Task: estimate the LDA result for AlZr₄ (I4/m, No. 87).
Answer: volume 20.3 Å³/atom

Q: What does r2SCAN give for Sn₄V₄ZrHf₃ (Amm2, No. 38)?
A: The volume is 19.3 Å³/atom.

Task: estimate the WC result for CdZn3Te4 (R3m).
Answer: calculated smallest direct gap 1.002 eV

Task: estimate the r²SCAN+D3(BJ) result for Al₂Sr₃As₄ (C2/c, No. 15) ((100) plane strained biaxially by -0.75%).
Answer: mean electronic relative permittivity 8.000 and long-wavelength refractive index (mean over directions) 2.829

Q: What does HSE06 give for GaHf₂C (R-3m, No. 166)?
A: The volume is 16.2 Å³/atom.

Task: estimate the PBEsol result for ordered In₀.₂Ga₀.₈Sb (I-4, No. 82).
Answer: lowest optical phonon at the zone centre (negative if imaginary) 59.10 cm⁻¹, mean lattice thermal conductivity at 300 K 14.28 W/(m K), lattice thermal conductivity across the c axis at 300 K 14.26 W/(m K), lattice thermal conductivity along the c axis at 300 K 14.33 W/(m K) and mean lattice thermal conductivity at 300 K with a single isotope of each element 14.42 W/(m K)
Experiment gives In0.2Ga0.8Sb (alloy, F-43m) a thermal conductivity of 0.068 W/(cm K), or 6.8 W/(m K) (polycrystal, 300 K).

Q: What does PBEsol give for ZrAg₃F₇ (Cm, No. 8)?
A: The mean electron mass is 0.71 m_e.

Q: What does BLYP give for TaAlCaSrO₆ (F-43m, No. 216) (remark: doubtful)?
A: The hole mass (harmonic mean over directions) is 1.167 m_e.

Q: What does BEEF-vdW give for TiS (Cmcm, No. 63)?
A: The density of states within about 0.4 eV of the Fermi level is 0.648 states/eV per atom.

Q: What does r²SCAN+D3(BJ)-ATM give for In3GaSe4 (R3m) (+1.6% uniaxial strain along [11-20])?
A: The volume is 28.6 Å³/atom.

Task: estimate the r2SCAN result for khatyrkite (CuAl₂).
Answer: density of states within about 0.2 eV of the Fermi level 0.317 states/eV per atom

Q: What does rev-vdW-DF2 give for NiPdGe (P4/nmm, No. 129)?
A: The density of states within about 0.2 eV of the Fermi level is 0.180 states/eV per atom.